the gas-phase ligand exchange AlF3 + AlCl3 → AlClF2 + AlCl2F; r²SCAN-D4//ωB97X-D3(BJ) (remark: not checked against measurements); enthalpy change of the reaction at 298 K: -2.0 kJ/mol
gas-phase dissociative electron attachment e⁻ + Cu(NHMe) → Cu⁻ + NHMe; PBE0-D3(BJ)//ωB97X-D3(BJ) (remark: not checked against measurements); Eth (thermochemical, 0 K): 0.89 eV
amorphous phase of In-Ga-Zn-O with 2:3:1 cation stoichiometry, H atom (of a hydroxyl; nearest O at 0.969 and 2.25 Å; its O has Ga at 2.01 Å (which has 5 O), Ga at 2.10 Å (5 O), Ga at 2.17 Å (5 O)) at an O vacancy holding two H (charge +2; as one H on metal and a hydroxyl; the missing O was bonded to 1 In and 2 Ga; nearest metals Ga at 2.0 Å, In at 2.0 Å, Ga at 2.5 Å, Zn at 3.5 Å and Ga at 3.5 Å); LAK on r²SCAN geometries (remark: such values missed their lab check, which had only other elements; a learned potential made the glass); C_Q (e²qQ/h) of ²H: 0.287 MHz; asymmetry ηQ of the quadrupole coupling tensor: 0.03
Si–O bond-breaking reaction of HF with the hafnium silicate cluster Si(OH)₃-OHf(OH)₃ in water, plus 3 explicit H2O, etchant conc. 1 M, proceeding associatively; LC-ωPBE-D3(BJ)/SMD//B3LYP-D4 (remark: this method missed its lab check; includes the metal's uptake of water; the metal may hold too few waters; forms with a further bridge, which can be much lower, were left out); Gibbs free energy of the reactant complex relative to the separated reactants at 25 °C: -57.8 kJ/mol; Gibbs energy of activation Δ‡G for TS1 measured from the isolated reactants (formation of the Si-F bond, 25 °C): -13.6 kJ/mol; free energy of intermediate 1 (adduct) at 25 °C with respect to the separated reactants: -21.7 kJ/mol; G(TS2, 2 H transfers) − G(separated reactants) at 25 °C: 3.3 kJ/mol; Gibbs free energy of the second intermediate (adduct) relative to the separated reactants at 25 °C: -37.3 kJ/mol; free energy of the third transition state (Si-O bond breaking) with respect to the isolated reactants at 25 °C: -3.8 kJ/mol